Computed values

Our DFT code (r2SCAN) predicts that 10^20 cm⁻³ Ga-doped germanium grown at a temperature of 700 °C (remark: in holes, at the solubility limit) has a log10 of the doping limit in cm⁻³ of 20.82.
VASP (PBEsol with hybrid band edges) gives beryllium-doped GaAs containing 35 mol% AlAs, with a dopant concentration of 10^19.83 cm⁻³, grown at 875 °C and anion share 0.6 (remark: in holes, at the solubility limit) a log10 of the doping limit in cm⁻³ of 19.55.